Task: estimate the r2SCAN+rVV10 result for wurtzite AlN with Mg on 25% of the cation sites and Hf on 25% of the cation sites, with the dopants filling adjacent basal planes in turn (stress-free, Al24Mg12Hf12N48 cell, lowest unconstrained path found for polarization reversal in 48 formula units) (remark: not checked against measurements; its saddle is one of uniform reversal).
Answer: switching barrier 47.9 meV per formula unit

Q: What does HSE06 give for a W_i center in GaAs (charge +1, spin 1/2, about C3v symmetry, nucleus: W with 4 Ga at 2.57 to 2.74 Å and 6 As at 2.78 to 2.89 Å, part of the defect and with the most spin) (remark: transition-metal guests' couplings missed their lab check; much of the isotropic part may be the PAW potential's error; the PAW potential made test molecules' isotropic parts too large; the orbital term is left out, and may be large; the isotropic part lacks core polarization; in a test radical the isotropic part was over 25% off the all-electron value)?
A: The isotropic ¹⁸³W hyperfine coupling a is -66.3 MHz.

Task: estimate the r2SCAN ΔSCF on r2SCAN+rVV10 geometries result for a surface N atom (bonded to 2 Al, and to Ti of the adsorbate; 0.3 Å above the adsorbate-free surface's top heavy atom) beside the adsorbed product of the step TiCl4 → TiCl3* + Cl* on bare (10-10) face of AlN (coverage 1.08 per nm²) (remark: its lab check passed, but had no case like this; the product may have lower forms).
Answer: core-level N 1s binding energy (from the vacuum level of the adsorbate-free surface, calibrated to one measured line) 401.43 eV, core-level N 1s binding-energy shift (relative to the substrate's own line) 0.32 eV, initial-state part of the N 1s shift (relative to the substrate's own line) 0.73 eV and final-state (screening) part of the N 1s shift (relative to the substrate's own line) -0.41 eV

Task: estimate the harmonic transition-state theory on r2SCAN+rVV10//rev-vdW-DF2 result for loss of one F atom from adsorbed PF2 to the surface, forming PF* and F*, on Al-terminated NiAl(100) (remark: the same calculation in rev-vdW-DF2 missed its lab check on barriers; an adsorbate has partly split; further bonds break past the saddle).
Answer: log10 of the forward rate constant in s⁻¹ (200 °C) 12.5, log10 of the forward rate constant in s⁻¹ (300 °C) 12.6 and log10 of the forward rate constant in s⁻¹ (400 °C) 12.7

Task: estimate the r2SCAN+rVV10 result for Pt/ML-WS2 (single adatom) at 1.5% biaxial tension.
Answer: distance to the nearest S atom (at the easiest hop's saddle) 2.11 Å, height above the clean surface's outermost atom (at the easiest hop's saddle) 1.75 Å, Bader charge (at the easiest hop's saddle) -0.02 e and magnitude of its Hirshfeld spin moment (at the easiest hop's saddle) 0.00 μB

Task: estimate the rev-vdW-DF2//r2SCAN+rVV10 result for the reaction O-H* + ZrBr4 → O-ZrBr3* + HBr (first ligand exchange) on hydroxylated monoclinic HfO2(-111), with 2.3 terminal OH and 2.3 bridging OH per nm² (1.31 nm² cell) (remark: not checked against measurements).
Answer: reaction energy (from the separated reactants to the separated products, at the best site found) -1.51 eV

Task: estimate the r2SCAN ΔSCF on r2SCAN+rVV10 geometries result for a surface O atom (bonded to H, and to Si of the adsorbate; 2.0 Å above the adsorbate-free surface's top heavy atom) beside reacted SiH2(NHtBu)2 (split into C8H21N2Si (on Cu and O) and OH (with O from the slab, with no bond to the surface)) on bare Cu2O(111) (coverage 0.81 per nm²) (remark: its lab check passed, but had no case like this; another termination may be more stable; the surface is metastable, as it has a lower form; includes a rearrangement of the slab; other products may be lower).
Answer: core-level O 1s binding energy (from the vacuum level of the adsorbate-free surface, calibrated to one measured line) 536.94 eV, core-level O 1s binding-energy shift (relative to the substrate's own line) 1.21 eV, initial-state part of the O 1s shift (relative to the substrate's own line) -0.57 eV and final-state (screening) part of the O 1s shift (relative to the substrate's own line) 1.78 eV

Task: estimate the harmonic transition-state theory on r2SCAN+rVV10//rev-vdW-DF2 result for the reaction Hf(CH3)2* → Hf(CH2)(CH3)* + H* on Si-terminated HfSi(210) (axes b < c < a) (remark: the same calculation in rev-vdW-DF2 missed its lab check on barriers).
Answer: log10 of the forward rate constant in s⁻¹ (200 °C) 2.8, log10 of the forward rate constant in s⁻¹ (300 °C) 4.5, log10 of the forward rate constant in s⁻¹ (400 °C) 5.8 and log10 of the backward rate constant in s⁻¹ (300 °C, per site at unit coverages) 7.9